Calculated properties

Task: estimate the DFT (r2SCAN) result for BiInPd₂Sn (C2/m).
Answer: bulk elastic modulus 86 GPa

Task: estimate the PET-MAD-S 1.6 (machine-learned potential) result for H₂Ra₂Te (I4/mmm).
Answer: bulk elastic modulus 29 GPa

Q: What does MACE-MPA-0 (machine-learned potential) give for YAlO2S (P4mm)?
A: The bulk elastic modulus is 125 GPa.

Q: What does Stillinger-Weber (force field) give for CdZn5Se4S2 (P31m)?
A: The bulk elastic modulus is 80 GPa.

Task: estimate the DFT (PBEsol) result for NbRuPt2 (P4/mmm).
Answer: bulk elastic modulus 295 GPa

Task: estimate the DFT (PBEsol) result for As₂PPd₈ (C2/m).
Answer: bulk elastic modulus 173 GPa

Q: What does PET-OMat-S (machine-learned potential) give for Ag2Pt3Cu3 (R-3m)?
A: The bulk elastic modulus is 159 GPa.

Task: estimate the SevenNet-l3i5 (machine-learned potential) result for NaBaBO3 (C2/m).
Answer: bulk elastic modulus 64 GPa

Q: What does PET-OMat-S (machine-learned potential) give for Cd₅SeTe₄ (Imm2)?
A: The bulk elastic modulus is 36 GPa.

Q: What does SevenNet-0 (machine-learned potential) give for Ir₃Ta (R3̄m)?
A: The bulk elastic modulus is 319 GPa.

Q: What does SevenNet-0 (machine-learned potential) give for As₃Cd₂PPbSn (P1)?
A: The bulk elastic modulus is 44 GPa.

Task: estimate the MACE-MPA-0 (machine-learned potential) result for LaFeCoB2 (I-4m2).
Answer: bulk elastic modulus 115 GPa